Simulation summary

| Compound | System | Theory | Remark | Shortest adsorbate-to-substrate Cl–Si bond distance [Å] |
|---|---|---|---|---|
| Cl(ads) on NiSi2(111) (Si termination, PF3 precoverage 1.7 nm⁻²) | 1.15 nm² of surface per periodic cell | rev-vdW-DF2 | an adsorbed state may be short-lived | 2.11 |